Computed values

orthorhombic In3GeO6 (#36)
functional: r²SCAN
crystal density: 6.58 g/cm³
signed distance to the hull of all other phases (positive above): 131 meV/atom
cohesive energy per atom: 4.48 eV atom⁻¹
DOS at the Fermi level: 0.10 per eV per atom

monoclinic BiMgSe2I (#12)
functional: r²SCAN
bulk modulus: 32 GPa

orthorhombic Tb3NiSi2 (#62)
functional: r²SCAN
rigidity modulus: 49 GPa
tensile modulus: 123 GPa

Y5Ge2Sb2 (Cmce)
functional: r²SCAN+rVV10
crystal density: 5.86 g/cm³
signed distance to the hull of all other phases (positive above): 5 meV/atom
cohesive energy per atom: 5.10 eV atom⁻¹
DOS at the Fermi level: 0.77 per eV per atom

Sr23YbZr4O32 (Cmmm)
functional: r²SCAN
formation enthalpy: -3.16 eV atom⁻¹

Zn5TeS4 (R3m), (11-20) surface
functional: r²SCAN+rVV10
surface energy γ: 0.48 J m-2

cubic NaSrHfNbO6 (#216)
functional: an optimally tuned hybrid (PBE-based)
tuned fraction of short-range exact exchange: 25.2 %
Wannier spread Ω of the orbital used for tuning: 1.09 Å²

rhombohedral Bi2MgTe4 (#166)
functional: r²SCAN+rVV10
minimum site-exchange energy of two unlike atoms: 0.23 eV

GdNiGa5 (P4/mmm)
functional: r²SCAN
crystal density: 7.72 g/cm³
signed distance to the hull of all other phases (positive above): 36 meV/atom
cohesive energy per atom: 3.74 eV atom⁻¹
DOS at the Fermi level: 0.39 per eV per atom

Ag24CoSb7O32 (P1)
functional: r²SCAN
formation enthalpy: -0.73 eV atom⁻¹

V3Ni12Al (P-6m2)
functional: r²SCAN
mean atomic volume: 10.9 A^3/atom

monoclinic Pt6Cu5In (#12), slab: large
functional: RPBE
energy of adsorption of O minus that of OOH using the Hammer–Hansen–Nørskov revised PBE (RPBE) functional: -2.76 eV

orthorhombic Ba2SiS4 (#62)
functional: r²SCAN
net magnetization: 0.00 μB/atom

monoclinic Mg18Hg17GaS36 (#5)
functional: r²SCANh
mean atomic volume: 24.1 A^3/atom

Zn2Pb2SbP3 (C2)
functional: r²SCAN+rVV10
mean atomic volume: 25.6 A^3/atom

hexagonal ThAl3(20-21) surface (#194)
functional: r²SCAN
surface energy γ: 1.28 J m-2